First-principles data

GGA-PBEsol run on Ge2Bi2Te5 (P1), As(Te) (site 10 of 10), 1 in every 20 substituted (remark: doubtful) finished: substitution energy E_sub = 0.66 eV
GGA-PBEsol run on Ca2Ag6Zn (P-3m1), Cu(Ag), 1 in every 18 substituted finished: substitution energy E_sub = 0.31 eV
r²SCAN run on Ba2ZrTiO6 (Fm-3m), Sc substituting for Zr, 1 in 4 finished: substitution energy E_sub = 2.43 eV
HSE run on cubic zirconium(IV) nitride, Pb(Zr), 1 in every 12 substituted finished: substitution energy E_sub = 8.09 eV
BEEF-vdW run on Ti3Rh (Cmcm), Nb substituting for Ti (site 1 of 2), 1 in 24 (remark: doubtful: it includes the strain energy of another functional's geometry) finished: substitution energy E_sub = 0.07 eV
PET-OMat-S (machine-learned potential) run on Ti2AlN (P63/mmc), Co(Ti), 1 in every 16 substituted finished: substitution energy E_sub = 2.45 eV
PET-OMat-S (machine-learned potential) run on AgAlSe2O8 (C2/m), Ta(Se), 1 in every 8 substituted finished: substitution energy E_sub = -6.45 eV
r2SCAN-L run on In8SeS7 (Pm), P(S) (site 1 of 7), 1 in every 14 substituted (remark: doubtful: it includes the strain energy of another functional's geometry) finished: substitution energy E_sub = 2.16 eV
HSE run on Mg4STe3 (Pmn21), As(S), 1 in every 4 substituted (remark: doubtful: it includes the strain energy of another functional's geometry) finished: substitution energy E_sub = 3.13 eV
GGA-PBEsol run on BaAu2Sn (P63/mmc), In(Sn), 1 in every 8 substituted finished: substitution energy E_sub = 0.09 eV
r2SCAN+rVV10 run on MgNiSi (P4/nmm), Al(Ni), 1 in every 8 substituted (remark: doubtful) finished: substitution energy E_sub = 0.76 eV
r²SCAN run on Ta2Rh5Ni (Pbam), Fe(Ni), 1 in every 4 substituted finished: substitution energy E_sub = 0.32 eV
PET-MAD-S 1.6 (machine-learned potential) run on RuIr3 (P-6m2), Pd substituting for Ir (next to 12 Ir), 1 in 27 finished: substitution energy E_sub = 0.25 eV
PET-OMat-S (machine-learned potential) run on MnTiVSe4 (P1), Mg(Ti), 1 in every 4 substituted finished: substitution energy E_sub = 0.69 eV
HSE run on MgO8Cl2 (P21/c), N(O) (site 4 of 4), 1 in every 32 substituted (remark: doubtful: it includes the strain energy of another functional's geometry) finished: substitution energy E_sub = 4.65 eV
GGA-PBEsol run on Pb7SnSe3Te5 (P1), Na(Pb) (site 2 of 7), 1 in every 14 substituted finished: substitution energy E_sub = -0.63 eV
rMS-RPBEl run on C15 NbCo2 (Fd-3m), Rh(Co), 1 in every 16 substituted finished: substitution energy E_sub = -0.15 eV
PET-OMat-S (machine-learned potential) run on Ba2YO3F (P4/nmm), Sr(Ba) (5-fold site), 1 in every 8 substituted finished: substitution energy E_sub = -0.04 eV
GGA-PBEsol run on Mg3PtAl3Ge2 (P-62m), Pb substituting for Ge, 1 in 6 finished: substitution energy E_sub = 1.06 eV
LDA run on orthorhombic MgSiN2 (Pna21), Sn substituting for Si, 1 in 8 (remark: doubtful: it includes the strain energy of another functional's geometry) finished: substitution energy E_sub = 4.09 eV
BEEF-vdW run on LaAg3Al (I4mm), Sn(Al), 1 in every 5 substituted (remark: doubtful: it includes the strain energy of another functional's geometry) finished: substitution energy E_sub = -0.17 eV
vdW-DF2 run on L12 Pt3In, Au(In), 1 in every 8 substituted finished: substitution energy E_sub = 1.51 eV
r2SCAN+D3(BJ)-ATM run on Magnéli phase Ti6O11, P(O) (site 1 of 11), 1 in every 22 substituted (remark: doubtful: it includes the strain energy of another functional's geometry) finished: substitution energy E_sub = 6.72 eV
r2SCAN+rVV10 run on Ti2GaN (P63/mmc), Hf(Ti), 1 in every 16 substituted (remark: doubtful: it includes the strain energy of another functional's geometry) finished: substitution energy E_sub = 0.43 eV